Computed values

crystal & system & theory & remark & result \\
\hline
Ru(hfac)(CO) adsorbed on Ru(0001) & hfac: hexafluoroacetylacetonate & rev-vdW-DF2 & - & sum of net atomic Bader charges over the adsorbate -1.29 e; ΔWF on adsorption, 1.59 nm² per adsorbate 0.33 eV; highest adsorbate normal-mode frequency (harmonic approximation) 3055 cm⁻¹ \\
pristine W(110) & bis(ethylbenzene)molybdenum adsorbed, at a gas pressure of 10 Pa, in a 1.13 nm² simulation cell & transition-state theory on optB88-vdW//r2SCAN+rVV10 & not checked against measurements; a lower, reacted state exists; a structure isn't fully relaxed; crowded by its periodic images; the adsorbed molecule has a nearly broken bond & lg θ_eq for molecular adsorption at 250 °C, with no reactions considered 0.0 \\
the gas-phase reaction SiH3Me → SiHMe + H2 & - & r2SCAN-D4//PBE0-D3(BJ) & the same calculation in ωB97M-V missed its lab check; the saddle lies below the separated products & enthalpy of activation at 298 K (one step) 239.6 kJ mol⁻¹ \\
H_i defect in amorphous In-Ga oxide, cation ratio In:Ga = 1:2 & S2 (180-atom structural model) & HSE06 (relaxed in HSE06) & a learned potential made the glass; not checked against measurements; the RPA puts such levels lower in energy & conduction band minimum minus the (+1/-1) transition level from the lowest formation energy over sites in each charge state (only the hydride included for -1) -0.73 eV; E_c − E(+1/-1), lowest-energy site for each charge state -0.28 eV \\
dimerized Ge(100)-(2×1) surface saturated with one H atom per dimer atom & SiH4 adsorbed, slab cell with a surface area of 1.28 nm² & transition-state theory on ωB97M-V//r2SCAN+rVV10 & not checked against measurements & Arrhenius desorption activation energy of the intact molecule at 250 °C 0.17 eV; log10 of the rate coefficient for molecular desorption in s⁻¹ at 150 °C 11.7; log10 of the rate coefficient for molecular desorption in s⁻¹ at 250 °C 12.1; log10 of the rate coefficient for molecular desorption in s⁻¹ at 350 °C 12.4; log10 of the rate coefficient for molecular desorption in s⁻¹ at 450 °C 12.5 \\
clean RuAl(110) & Si atom (bonded to 4 Cl) of intact adsorbed SiCl4, θ = 1.00 nm⁻² & RPBE ΔSCF on r2SCAN+rVV10 geometries & its lab check passed, but had no case like this; at best metastable, as a reacted form is lower & BE(Si 2p3/2) relative to the Fermi edge with single-line experimental calibration 103.17 eV \\
rutile TiO2 with 2 Al for Ti and 1 O vacancy in 8 formula units & lowest arrangement found, (110) film clamped to the lattice of SnO2, space group P1, the ideal rutile cell's axes a ≤ b & LDA & not checked against measurements; the cell is polar, so this may be a frozen ferroelectric's response; undoped rutile TiO2 comes out much too soft; includes local shifts around the defects & ionic contribution to the polarization based on formal charges 12.0 μC cm⁻² \\
gaseous WF5(SMe) & name: pentafluoro(methanethiolato)tungsten & ωB97M-V//ωB97X-D3(BJ) & - & energy change of the cation on relaxation from the neutral geometry -0.91 eV; E(anion, optimized) − E(anion, neutral geometry) -0.50 eV \\
aqueous-phase ligand exchange [Ba(H2O)9]²⁺ + C2H4NO2⁻ → [Ba(C2H4NO2)(H2O)8]⁺ + H2O & ligand, in any protonation state: glycinate & r2SCAN-D4/SMD//B3LYP-D4 with 12 explicit outer waters & the same calculation in ωB97M-V/SMD missed its lab check; the method's mean absolute error on like measurements is 1.9 log units & log10 of the stability constant at 25 °C -1.0 \\
methylated amorphous SiO2 with 2.8 × 10¹⁴ Si-CH3/cm² and 1.4 × 10¹⁴ OH/cm² (SiOCH model) & reaction HCOOH → O2CH* + H* (by O-H scission, opening one of the surface's Si-O bonds), slab cell with a surface area of 1.45 nm² & rev-vdW-DF2//r2SCAN+rVV10 & not checked against measurements; one patch of a glass that a learned potential made; the slab may have a lower form & final-state energy with products adsorbed, relative to reactants at infinite separation 0.29 eV \\
hydroxylated (-111) surface of monoclinic ZrO2 with 4.5 bridging OH groups per nm² & reacted F2 (split into 2 × F (on Zr)), θ = 0.75 nm⁻² & r2SCAN on r2SCAN+rVV10 geometries & other products may be lower & adsorbate-induced VL shift vs. the surface before adsorption 0.35 eV \\
wurtzite Al0.83Sc0.17N doped with 2.08% Lu on the cation sites & zero pressure, single Al39Sc8LuN48 SQS realization, lowest switching path found with all atoms free to move independently, 48 f.u. & HSE06 on r2SCAN+rVV10 geometries & - & calculated E_gap (at the transition state) 4.56 eV \\